Computed values

Al(CH3)3 adsorbed on Rh(211) precovered with 7.5 CH3 per nm², 1.07 nm² cell; r2SCAN+rVV10//rev-vdW-DF2 (remark: the slab's lower magnetic state isn't used; a rough estimate, and no saddle); adlayer penetration energy, referenced to the gas-phase molecule 0.24 eV
Ti(N(CH3)2)2Cl2 adsorbed on Al-terminated γ-TiAl(110) precovered with 3.7 N(CH3)2 per nm², periodic surface cell of 1.37 square nanometres; rev-vdW-DF2 (remark: a rough estimate, and no saddle); adlayer penetration energy, referenced to the gas-phase molecule 0.74 eV
Ir(Me-amd)(CO)2 adsorbed on Ir(111) precovered with 6.2 CH3 per nm², 1.61 nm² cell, Me-amd: N,N'-dimethylacetamidinate; RPBE//rev-vdW-DF2 (remark: a rough estimate, and no saddle); adlayer penetration energy, referenced to the gas-phase molecule 3.01 eV
adsorbed Al(CH₃)₃ on the aluminum-terminated (110) surface of Al₃Ti already bearing 3.6 CH₃CH(CH₃)O per square nanometer, periodic surface cell of 1.4 square nanometres; optB88-vdW//rev-vdW-DF2 (remark: a rough estimate, and no saddle); adlayer penetration energy, referenced to the gas-phase molecule 0.01 eV
NbBr₅ adsorbed on Si-terminated NbSi₂(10-12) precovered with 5.2 I per nm², periodic surface cell of 1.53 square nanometres; r2SCAN+rVV10//rev-vdW-DF2 (remark: a rough estimate, and no saddle; the path's top lies elsewhere); adlayer penetration energy, referenced to the gas-phase molecule 0.15 eV